Calculated properties

When the (012) surface of YMgAlB6 in Pmma is calculated with r2SCAN meta-GGA, the surface formation energy is 2.06 J/m².

We ran r2SCAN meta-GGA on the (0001) surface of LuMg2S3 in P-3m1 and found that its surface formation energy is 0.62 J/m².

We ran DFT (PBEsol) on the (01-11) surface plane of HfNb3C4 in P-3m1 and found that its surface formation energy is 2.69 J/m².

We ran r²SCAN+rVV10 on the (010) surface plane of NO2F in Aea2 and found that its surface formation energy is 0.08 J/m².

We ran r²SCAN+rVV10 on the (110) surface plane of CsGa5Te8 in I-4m2 and found that its surface formation energy is 0.49 J/m².

When the (331) surface plane of Cd3BeSe4 in P-43m is calculated with r²SCAN+rVV10, the surface formation energy is 0.63 J/m².

We ran DFT (PBEsol) on the (11-21) surface plane of SrAg4Au in P-6m2 and found that its surface formation energy is 0.91 J/m².

We ran r2SCAN meta-GGA on the (001) surface of Ti2PoO6 in C2/m (remark: perhaps lowered by a distortion) and found that its surface formation energy is 0.74 J/m².

When the (01-18) surface of Be2AlF7 in R-3 is calculated with r2SCAN meta-GGA (remark: perhaps lowered by a distortion), the surface formation energy is 0.74 J/m².

We ran r2SCAN meta-GGA on the (110) surface plane of ZnScGaS4 in I-4 (remark: perhaps lowered by a distortion) and found that its surface formation energy is 0.46 J/m².

We ran r2SCAN meta-GGA on the (10-10) surface of TaC in P63/mmc and found that its surface formation energy is 2.29 J/m². When TaC (phase not stated) is measured, the mean surface energy is 1.29 J/m² (1373 K).

When the (10-10) surface plane of CoGa4 in R-3m (nonmagnetic calculation) is calculated with r2SCAN meta-GGA (remark: perhaps lowered by a distortion), the surface formation energy is 0.99 J/m².

We ran r2SCAN meta-GGA on the (110) surface of WMo2Re in Fm-3m and found that its surface formation energy is 3.11 J/m².

We ran r²SCAN+rVV10 on the (201) surface plane of (SF3)(BF4) in P-4 and found that its surface formation energy is 0.08 J/m².

We ran r2SCAN meta-GGA on the (10-14) surface plane of BaSr3In5Ga3Ge15 in R3 (remark: perhaps lowered by a distortion) and found that its surface formation energy is 0.72 J/m².

We ran r2SCAN meta-GGA on the (331) surface of HoB12 in Fm-3m and found that its surface formation energy is 2.84 J/m².

When the (11-24) surface plane of KBaBi in P63/mmc is calculated with r2SCAN meta-GGA, the surface formation energy is 0.38 J/m².

We ran r2SCAN meta-GGA on the (221) surface plane of Y2InSi2 in P4/mbm and found that its surface formation energy is 1.08 J/m².

We ran r2SCAN meta-GGA on the (20-1) surface plane of alpha-NaVO3 in C2/c and found that its surface formation energy is 0.48 J/m².

We ran r2SCAN meta-GGA on the (20-21) surface plane of Ru2B in P63/mmc and found that its surface formation energy is 2.90 J/m².

When the (010) surface plane of YScO2(O2) in Cm is calculated with r2SCAN meta-GGA, the surface formation energy is 1.37 J/m².

When the (001) surface plane of KLa2Sc2Ru2As2O5 in I4/mmm is calculated with r2SCAN meta-GGA, the surface formation energy is 1.28 J/m².

When the (311) surface plane of Ca6Sn2NCl in Fm-3m is calculated with r2SCAN meta-GGA, the surface formation energy is 0.79 J/m².

We ran r²SCAN+D4 on the (11-22) surface plane of 1T-GeTe2 (remark: perhaps lowered by a distortion) and found that its surface formation energy is 0.14 J/m².

We ran r²SCAN+rVV10 on the (10-10) surface of wurtzite ZnS in P63mc and found that its surface formation energy is 0.64 J/m².

When the (10-3) surface of PbSe3 in P21/m is calculated with r²SCAN+rVV10, the surface formation energy is 0.26 J/m².

When the (211) surface of Fe3Ni in Fm-3m is calculated with r2SCAN meta-GGA, the surface formation energy is 2.55 J/m².

We ran r2SCAN meta-GGA on the (210) surface plane of PaB12 in Fm-3m and found that its surface formation energy is 3.12 J/m².

We ran r2SCAN meta-GGA on the (001) surface plane of La3Al4O7 in I4/mmm and found that its surface formation energy is 0.58 J/m².

We ran r2SCAN meta-GGA on the (110) surface plane of Gd2Mn2Ni5Cu3 in Cmc21 and found that its surface formation energy is 1.78 J/m².

We ran r2SCAN meta-GGA on the (110) surface plane of MoTc4Si3 in C2/m and found that its surface formation energy is 2.15 J/m².

We ran r²SCAN+rVV10 on the (100) surface of CsGaSb2 in Pna21 and found that its surface formation energy is 0.26 J/m².